DFT results

| crystal | space group | theory | DOS at E_F [per eV per atom] |
|---|---|---|---|
| CrB-type manganese monoboride | - | DFT-r2SCAN | 0.31 |
| monoclinic InAuLa4 | P2_1/m | DFT-r2SCAN | 1.01 |
| Ba5Sr2Ca | Pmc21 | DFT-r2SCAN | 1.03 |
| tetragonal Nb5Si2P | I4/mcm | DFT-r2SCAN | 0.52 |
| LaZn3Ti4O12 | Im-3 | r²SCAN+U | 0.14 |
| SrCa2Zn2In2 | R-3m | DFT-r2SCAN | 0.33 |
| Hf3Fe2Zn | P4/mmm | DFT-r2SCAN | 0.49 |
| orthorhombic Ga5CuPtLa | Imm2 | DFT-r2SCAN | 0.36 |
| orthorhombic Ir6Ru5Co | Immm | DFT-r2SCAN | 0.88 |
| orthorhombic PdTiZr | Amm2 | DFT-r2SCAN | 1.12 |
| orthorhombic Pt3Rh3Mn2 | Pmmm | DFT-r2SCAN | 0.72 |
| tetragonal GaPdHf2 | P4/mmm | DFT-r2SCAN | 0.62 |